Q: What does r²SCAN+SOC give for half-Heusler IrTiAs?
A: The V/N is 17.1 Å³ per atom.